Computed values

electron-impact cracking of TiCl(OH)3 gas to Ti(OH)3⁺ + Cl + 2e⁻ by CCSD(T)//ωB97X-D3(BJ) (remark: not checked against measurements; some of this molecule's thresholds have a large triples correction) -> 0 K thermochemical limit for the reaction 11.62 eV
gas-phase dissociative ionization e⁻ + MgCpH → MgH⁺ + Cp + 2 e⁻ by r²SCAN-D4//ωB97X-D3(BJ) (remark: not checked against measurements) -> 0 K thermochemical limit for the reaction 10.59 eV
the gas-phase ion-pair formation e⁻ + AcOnBu → CH3CH2CH2CHOC(O)CH3⁺ + H⁻ + e⁻, parent molecule: butyl acetate by ωB97M-V//ωB97X-D3(BJ) (remark: not checked against measurements) -> 0 K thermochemical limit for the reaction 9.79 eV
the gas-phase dissociative ionization e⁻ + HNMe2 → NMe2⁺ + H + 2 e⁻, parent molecule: dimethylamine by B2GP-PLYP-D3(BJ)//ωB97X-D3(BJ) (remark: this method's mean absolute error is over its lab check's limit; a ground state's spin is unsure; the ion is taken intact, though it has a lower isomer) -> 0 K thermochemical limit for the reaction 12.68 eV